Computed values

amorphous oxide with a metal composition of In:Ga:Zn = 1:2:1, H atom (of a hydroxyl; nearest O at 0.967 and 2.52 Å; its O has Zn at 1.93 Å (which has 6 O), Zn at 2.02 Å (5 O)) at interstitial H (charge -1; as a hydroxyl; nearest metals Zn at 2.3 Å, Zn at 2.4 Å, Zn at 2.6 Å, Ga at 2.8 Å and Ga at 3.5 Å); LAK on r2SCAN geometries (remark: such values missed their lab check, which had only other elements; a learned potential made the glass; metals trap two of the electrons, and in HSE06 such forms are almost never as stable as charge +1; includes a lasting rearrangement of the glass); ²H C_Q 0.301 MHz; EFG tensor asymmetry 0.06
amorphous oxide of In and Ga in the atomic ratio 1:5, Ga atom (bonded to 4 O; to 5 O without the defect; 2.22 Å from the defect) at an O vacancy (charge +2; the missing O was bonded to 2 In and 2 Ga; nearest metals Ga at 1.7 Å, Ga at 2.2 Å, In at 2.5 Å, In at 2.9 Å and Ga at 3.1 Å); HSE06 on r2SCAN geometries (remark: such values missed their lab check; a learned potential made the glass; includes a lasting rearrangement of the glass); ⁷¹Ga quadrupole coupling constant (C_Q) 17.2 MHz
Co(0001) surface, no adsorbates or surface termination groups, reaction AlMe2* → AlMe* + Me* (further dissociation; following AlMe3 → AlMe2* + Me*; the grafted Al is bonded to three Co of the surface), surface cell area 0.84 nm²; transition-state theory on rev-vdW-DF2//r2SCAN+rVV10 (remark: not checked against measurements); base-10 logarithm of the rate constant (s⁻¹) at 100 °C, with the start of the path as the reference state 11.0; base-10 logarithm of the rate constant (s⁻¹) at 200 °C, with the start of the path as the reference state 11.2; base-10 logarithm of the rate constant (s⁻¹) at 300 °C, with the start of the path as the reference state 11.3; base-10 logarithm of the rate constant (s⁻¹) at 400 °C, with the start of the path as the reference state 11.4
HI adsorbed on the (110) face of molybdenum already covered with 2.3 cyclopentadienyl ligands per square nanometer, 1.75 nm² surface supercell; optB88-vdW//rev-vdW-DF2 (remark: the same calculation in rev-vdW-DF2 missed its lab check on clean surfaces; an adsorbed state may be short-lived; the clean surface's cell may differ in width); E$_{ads}$ − E$_{ads}$(clean surface), positive if weaker -0.03 eV
monoclinic HfO$_{2}$ (space group P2$_{1}$/c), O-site C complexed with Hf-site Mg, charge +1, spin 1/2, on the O site with 3 Hf at a mean 2.08 Å, about C1 symmetry, nucleus: Hf with 7 O at 2.01 to 2.27 Å and 1 C at 2.66 Å, 2.66 Å from the atom with the most spin; HSE06 hybrid DFT; site spin magnetisation (Voronoi-cell integration) 0.005 electrons; site-projected net spin of s character (PAW sphere) 0.001 electrons; N$_{d}$↑ − N$_{d}$↓ in the atom's PAW sphere 0.003 electrons
Al2SbAs (space group P-4m2), Sc on Al's site, an ordered alloy; r2SCAN+rVV10 with HSE06 band edges; only stable charge state q 0.00 e
(001) SrTiO$_{3}$/LaScO$_{3}$ perovskite SL, 1/1 periodicity in cation planes, stress-free cell of Pc symmetry; r2SCAN+rVV10 (remark: not checked against measurements); average bond length at the Sc sites 2.071 Å; length of the shortest bond to any scandium atom 2.025 Å; effective number of nearest neighbors around Sc 5.9; maximum displacement of scandium atoms from their ideal sites 0.07 Å; maximum displacement of oxygen atoms from their ideal sites 0.52 Å
gas-phase ion-pair formation e⁻ + LaH(NEtMe)2 → La(NEtMe)2⁺ (rearranged) + H⁻ + e⁻; r2SCAN-D4//ωB97X-D3(BJ) (remark: not checked against measurements); thermodynamic threshold energy at 0 K 6.62 eV
transition state in the aqueous cleavage of the Ge-Si bond of GeH2(SiH3)-SiH3 (a cluster model of SiGe) by HF, 4 further explicit waters, etchant at 1 mol/L, direct path with no adduct; at this point: Ge-F forms, Ge-Si breaks and 4 H transfers; ωB97M-V/SMD//B3LYP-D4; Wiberg bond index (WBI) for the Ge-Si bond to the departing group 0.18; IAO net charge q(Ge) of the central atom 0.61 e; net atomic charge of the leaving Si from IAO population analysis -0.02 e; Ge-F Wiberg bond order (forming bond) 0.49
Al$_{2}$SiO$_{5}$/GaN(0001) interface with a nearby oxygen vacancy, depth 2.5 Å in a-Al$_{2}$SiO$_{5}$ from interface 2 (N-face GaN (000$\bar{1}$) against Al$_{2}$SiO$_{5}$), site coordinated by 1 Al and 1 Si; r2SCAN meta-GGA (remark: one site in one model; shallow levels aren't counted; a nearby site is lower; a lower state of another sort isn't counted; a lower structure may be missing); energetically favoured charge state with E$_{F}$ at the top of the GaN valence band 2 e; equilibrium charge state with E$_{F}$ at the conduction band edge of GaN 0.00 e
the aqueous cleavage of the Ge-O bond of Ge(OH)-OGeOH (a cluster model of GeO) by H2O2 (keeping its O-O bond), 3 further explicit waters, etchant at 1 mol/L, associative path; r2SCAN-D4/SMD//B3LYP-D4 (remark: this method missed its lab check); Gibbs free energy of association of the separated reactants into the reactant complex at 25 °C 22.5 kJ mol⁻¹; ΔG for forming the first intermediate, an adduct, from the separate reactants at 25 °C -17.4 kJ mol⁻¹; free energy of the second transition state (3 hydrogen transfers) with respect to the isolated reactants at 25 °C 0.5 kJ mol⁻¹; relative free energy at 25 °C of the adduct formed as the second intermediate, with the sum of the isolated reactants set to zero -1.3 kJ mol⁻¹; product-complex free energy at 25 °C, referenced to the free reactants -11.7 kJ mol⁻¹
LaF3(0001), reaction La(tfac)2* + F* → La vacancy + LaF(tfac)2(g) (tfac = trifluoroacetylacetonate) at a top La atom (originally bonded to 9 F), 1.33 nm² cell; rev-vdW-DF2//r2SCAN+rVV10 (remark: not checked against measurements; a state may be metastable); desorption energy of the volatile etch product 4.69 eV
amorphous oxide with a metal composition of In:Ga:Zn = 2:1:3, Zn atom (bonded to 4 O and 1 H; to 4 O without the defect; 1.86 Å from the defect) at interstitial H (charge -1; as H on metal; nearest metals Zn at 1.7 Å, Zn at 1.8 Å, Zn at 1.9 Å, Ga at 3.5 Å and In at 3.5 Å); r2SCAN meta-GGA (remark: not checked against measurements; a learned potential made the glass; usually not the lowest form at this charge; includes a lasting rearrangement of the glass; without the cell's charged background, about 0.2 eV higher per unit of positive charge; with the core hole its sign may differ); initial-state contribution to the Zn 1s binding energy shift from the average over Zn atoms in the defect-free film 0.05 eV; defect-induced initial-state shift in the Zn 1s binding energy of the same atom 0.59 eV
reaction of WO$_{2}$Cl$_{2}$ with SiHCl$_{3}$ to form WO$_{2}$(SiCl$_{3}$)Cl and HCl in the gas phase; ωB97M-V//ωB97X-D3(BJ) (remark: not checked against measurements); enthalpy of reaction at 298 K 120.5 kJ mol⁻¹; ΔG$_{r}$ at 1 bar and 100 °C 125.1 kJ mol⁻¹; ΔG$_{r}$ at 1 bar and 200 °C 127.4 kJ mol⁻¹; ΔG$_{r}$ at 1 bar and 300 °C 129.9 kJ mol⁻¹; ΔG$_{r}$ at 1 bar and 400 °C 132.4 kJ mol⁻¹
bimolecular gas-phase exchange HfH$_{3}$Cl + SiH$_{4}$ → HfH$_{4}$ + SiH$_{3}$Cl; collision-limit rate theory on PW6B95-D3(BJ)//ωB97X-D3(BJ) (remark: not checked against measurements; no saddle was found, and the real rate may be far lower); upper-bound log₁₀[k$_{∞}$(100 °C)/(cm³ molec⁻¹ s⁻¹)] -29.1; upper-bound log₁₀[k$_{∞}$(200 °C)/(cm³ molec⁻¹ s⁻¹)] -24.9; upper-bound log₁₀[k$_{∞}$(300 °C)/(cm³ molec⁻¹ s⁻¹)] -22.2; upper-bound log₁₀[k$_{∞}$(400 °C)/(cm³ molec⁻¹ s⁻¹)] -20.3
wurtzite BeO, Be-site Li complexed with a vacancy on the Be sublattice, most favourable atomic arrangement for each defect charge; HSE06 hybrid DFT (remark: not checked against measurements); Ω$_{rel}$ at q = 0 7.1 Å³; biaxial strain coefficient of the formation energy, (001) plane, tensile strain positive, charge state q = 0 -173 meV/%; minimum ∂E$_{form}$/∂ε over orientations, uniaxial tension along [100] with lateral relaxation, charge state 0 -68 meV/%; strain derivative of the defect formation energy for uniaxial stress along [100] (tensile strain positive), charge state 0, maximum over defect orientations -60 meV/%
AlN, Al-site Li complexed with Al-site Mg, charge 0, spin 3/2, about Cs symmetry, nucleus: N with 2 Al at 1.86 Å, 1 Li at 1.97 Å and 1 Mg at 2.08 Å, with the most spin; HSE06 hybrid DFT; ¹⁴N principal hyperfine coupling constant (smallest in magnitude) -4.93 MHz; ¹⁴N HFC principal value A$_{ii}$ (second largest in magnitude) -5.40 MHz; largest-magnitude principal component of the nitrogen-14 hyperfine interaction 28.9 MHz; part of the ¹⁴N hyperfine constant a$_{iso}$ due to core-electron spin polarization -11.7 MHz
cubic Al (space group Fm$\bar{3}$m), Ca diffusion via vacancies, Al-site substitutional–vacancy pair, vacancy also on the Al site; RPBE on r2SCAN geometries (remark: the same calculation in r2SCAN missed its lab check on differences between solutes); intrinsic diffusion activation energy (equilibrium vacancies) 0.88 eV; E$_{a}$ for diffusion at constant c$_{v}$ 0.34 eV
HfF4(100), reaction Hf(CH3CN)2* + 4 F* → Hf vacancy + HfF4(CH3CN)2(g) at a top Hf atom (originally bonded to 6 F), 1.52 nm² cell; ωB97M-V//r2SCAN+rVV10 (remark: not checked against measurements; a state may be metastable); desorption energy of the volatile etch product 5.11 eV
reaction Rh(MeCp)(chd)* → Rh(MeCp)* + chd* on Rh(111) precovered with 1.3 (MeCp) per nm², 1.57 nm² cell, chd: 1,3-cyclohexadiene; rev-vdW-DF2 (remark: this method missed its lab check on clean surfaces' barriers; the barrier may be too high, as the path starts above the reactants' lowest state; the saddle is mainly another motion than the bond's breaking; the clean surface's value is doubtful); ΔE$_{TS}$ relative to the clean surface (gas-phase reference for both) 0.74 eV
free-standing (101) slab of tetragonal (P42/nmc) Hf$_{0.5}$Zr$_{0.5}$O$_{2}$ with 6 cation layers, indexed on a 3.6 × 3.6 × 5.2 Å cell, Hf and Zr in alternate planes, with 2 H2O taken up on each face, doped with 1 Ge for Hf per 45 Å² cell, dopants in the outermost cation layer at the face with the higher vacuum level before doping; LDA on r2SCAN+rVV10 geometries (remark: the same calculation in r2SCAN+rVV10 missed its lab check); E$_{seg}$(Ge) vs. slab center, negative means segregation is favored -0.157 eV per Ge
N at a subsurface interstitial site of the Co/Si-terminated CoSi(100) surface, adsorbate density 10.3 N nm⁻² (8/cell), lowest-energy subsurface position of the weakest-bound atom for depths down to 2.15 Å, remaining adsorbates on the surface; BEEF-vdW on rescaled rev-vdW-DF2 geometries (remark: the same calculation in rev-vdW-DF2 missed its lab check on pure metals; metastable, as a structure with a displaced host atom lies lower; reference state: metastable, as a structure with another adatom moved lies over 1 eV lower); energy relative to the adsorbed state N* -0.35 eV
(0001) surface of α-Al$_{2}$O$_{3}$, hydroxylated with 15.3 bridging OH per nm², reaction O-H* + AsCl3 → O-AsCl2* + HCl (first ligand exchange), 1.37 nm² surface cell; transition-state theory on HSE06-D3(BJ)//r2SCAN+rVV10 (remark: r2SCAN+rVV10 missed its lab check on barriers); log10(r/s⁻¹) per free site from the gas at 1 Torr and 400 °C 4.3; base-10 logarithm of the forward reaction rate constant (s⁻¹) from the adsorbed complex at 100 °C 6.8; base-10 logarithm of the forward reaction rate constant (s⁻¹) from the adsorbed complex at 200 °C 7.9; base-10 logarithm of the forward reaction rate constant (s⁻¹) from the adsorbed complex at 300 °C 8.6; base-10 logarithm of the forward reaction rate constant (s⁻¹) from the adsorbed complex at 400 °C 9.1
hydroxylated monoclinic ZrO$_{2}$($\bar{1}$11) with 2.3 terminal OH, 2.3 bridging OH and 2.3 H$_{2}$O per nm², reaction O-H* + Hf(NEtMe)4 → O-Hf(NEtMe)3* + HNEtMe (first ligand exchange), surface cell area 1.33 nm²; rev-vdW-DF2//r2SCAN+rVV10 (remark: r2SCAN+rVV10 missed its lab check on barriers; a higher saddle may lie on the way; the saddle covers only a later part of the step; the saddle covers only part of the step); reverse barrier from the adsorbed products 0.59 eV